DFT results

When Ag3SI (β, Pm-3m) is measured, the optical gap is 1.11 eV (298 K, annealed, photoacoustic spectroscopy).
Q: What does DD-RSH-CAM with spin-orbit coupling give for γ-Ag3SI?
A: The calculated energy band gap is 1.69 eV.

Q: What does DFT-PBEsol give for rhombohedral Th3 Y1 (R-3m, #166)?
A: The density is 10.71 g/cm³ and the Fermi-level density of states is 1.30 per eV per atom.

Task: estimate the DFT-PBEsol result for trigonal Ag1 Cu1 Pt2 (P-3m1, #164).
Answer: volume per atom 14.5 Å^3/atom

Task: estimate the DD-r2SCANH with spin-orbit coupling result for orthorhombic B3 O5 Rb1 (P2_12_12_1, #19).
Answer: calculated energy band gap 9.96 eV